Simulation summary

Q: What does r2SCAN+rVV10 give for Rh2 Sc1 Te2 Y1 in P-4m2, #115?
A: The magnetic moment is 0.00 Bohr magnetons per atom.

Q: What does DFT (r2SCAN) give for Al3 C3 Hf2 Na1 Sb2 in P63/mmc, #194?
A: The volumetric mass density is 6.98 g/cc, the energy relative to competing phases is 228 meV atom⁻¹, the cohesive energy is 5.16 eV per atom and the D(E_F) is 0.48 per eV per atom.

Q: What does r2SCAN+rVV10 give for Bi1 Ca1 N1 in Pbcm, #57?
A: The K_0 is 47 GPa.

Q: What does DFT (r2SCAN) give for Au1 Na5 O3 in Ibam, #72?
A: The volumetric mass density is 4.54 g/cc, the energy relative to competing phases is 4 meV atom⁻¹ and the cohesive energy is 3.17 eV per atom.

Task: estimate the r2SCAN with the RPA's correction result for Pt5SnSi in P4/mmm.
Answer: mean energy of a vacancy set including the random-phase approximation correction 1.08 eV

Task: estimate the DFT (r2SCAN) result for AlGeAsO6 in Pmn21.
Answer: magnetic moment 0.00 Bohr magnetons per atom

Task: estimate the DFT (r2SCAN) result for Hf10Ga3Sn2C6 in P-6m2.
Answer: magnetic moment 0.00 Bohr magnetons per atom

Task: estimate the DFT (r2SCAN) result for Al1 O3 Sc1 in R3c, #161.
Answer: optical dielectric constant 3.91, minimum optical phonon frequency at q = 0 242 1/cm and highest phonon frequency at Γ with the non-analytical term correction 802 1/cm

Task: estimate the HSE06+D3 result for ScIn(NH2)S2Cl in P21/m.
Answer: theoretical band gap 2.55 eV

Task: estimate the r2SCAN+rVV10 result for Pb2(BF4)F3 in P-1.
Answer: volume 13.9 Å³ per atom

Q: What does r2SCAN+rVV10 give for Ni1 O4 Se1 in Cmcm, #63?
A: The theoretical band gap is 2.57 eV.

Task: estimate the r2SCAN+rVV10 result for Sc1 Te2 Tl1 in R-3m, #166.
Answer: ΔE_f -1.08 eV per atom

Q: What does DFT (r2SCAN) give for Co2 P2 Sm1 in Pnma, #62?
A: The volumetric mass density is 7.29 g/cc, the energy relative to competing phases is 41 meV atom⁻¹ and the D(E_F) is 0.57 per eV per atom.

Q: What does DFT (r2SCAN) give for B1 Ga3 N4 in P1, #1?
A: The magnetic moment is 0.00 Bohr magnetons per atom.

Task: estimate the r2SCAN+rVV10 result for Ag2 Hg1 Se3 Si1 Te1 in Cm, #8.
Answer: G-modulus 13 GPa and Young's modulus 34 GPa

Q: What does DFT (PBEsol) give for B1 Nb11 Si11 Ta1(231) surface in Amm2, #38?
A: The surface energy is 1.69 J/m^2.

Task: estimate the r2SCAN+rVV10 result for the (10-2) surface of Sn2GeO6 in P21/c.
Answer: surface energy 1.58 J/m^2

Task: estimate the DFT (r2SCAN) result for Cu2 Li1 Se2 in P-421m, #113.
Answer: volume 17.8 Å³ per atom

Task: estimate the r2SCAN+U result for a neutral Ni vacancy in NiAlO(AsO4) in P-1 (Ni-rich).
Answer: formation energy 4.98 eV

Task: estimate the r2SCAN+rVV10 result for O6 Ra1 Sr1 Ti2(110) surface in Pm-3m, #221.
Answer: surface energy 1.47 J/m^2

Task: estimate the DFT (r2SCAN) result for N10 O1 Zr10 in P1, #1.
Answer: K_0 234 GPa

Task: estimate the PBE0 result for La3 O6 Y1 in Ibca, #73.
Answer: volume 17.4 Å³ per atom

Task: estimate the r2SCAN+rVV10 result for Mg1 Se5 Sn4 in C2/m, #12.
Answer: volume 25.9 Å³ per atom

Q: What does DFT (r2SCAN) give for Al1 Ir1 O8 Ta2(101) surface in P2, #3 (remark: may be polar)?
A: The surface energy is 1.73 J/m^2.